Compound	Space group	System	Method	Remark	Substitution energy [eV]
Rh4SiP	R-3m	Se substituting for P, 1 in 4	r2SCAN	-	1.84
ilmenite-type zinc metagermanate	R3̄	point defect Te_{Ge}, site fraction 1/8	SOGGA	doubtful: it includes the strain energy of another functional's geometry	3.67
Fr₂NaTlCl₆	Fm3̄m	point defect Li_{Na}, site fraction 1/4	HSE06	-	0.26
ordered In₁.₅Al₀.₅Se₃	Cm	point defect Sn_{In} (4-fold site), site fraction 1/12	LDA	doubtful: it includes the strain energy of another functional's geometry	0.35